{"formula": "MnCrO₂(OH)₂", "sg": "Fdd2", "xc": "r2SCAN+U", "μ_0M_s [T]": 0.18, "magnetic energy difference ΔE = E_other − E_FM (lowest-energy other order) [meV per magnetic atom]": -26}
{"formula": "Ag2CrO2", "sg": "P-3m1", "xc": "r2SCAN+rVV10", "formation energy per atom [eV atom⁻¹]": -1.35}
{"formula": "Li₂TcO₃", "sg": "C2/m", "xc": "DFT (r2SCAN)", "highest magnetic moment on any atom [μ_B]": 0.98}
{"formula": "MnF2", "sg": "I4/mcm", "xc": "DFT-PBE", "calculated band-gap energy [eV]": 2.16, "experiment": "MnF2 (phase not stated): band gap 9.9 eV (polymorph uncertain)"}
{"formula": "TiNb₃S₆", "sg": "P6₃22", "xc": "DFT (r2SCAN)", "highest magnetic moment on any atom [μ_B]": 0.77, "μ_0M_s [T]": 0.00, "unsigned degree of spin polarisation at E_F [%]": 0.0, "magnetic energy difference ΔE = E_other − E_FM (lowest-energy other order) [meV per magnetic atom]": -81}
{"formula": "CrIr₂Zn", "sg": "P6₃/mmc", "case": "no spin", "xc": "DFT (r2SCAN)", "bulk modulus B_0 [GPa]": 263}
{"formula": "ScAl₄CON₃", "sg": "R3m", "xc": "DFT (r2SCAN)", "formation energy per atom [eV atom⁻¹]": -1.56}
{"formula": "ordered K₀.₅Na₀.₅F", "sg": "P4/nmm", "xc": "r2SCAN0", "formation energy per atom [eV atom⁻¹]": -2.90}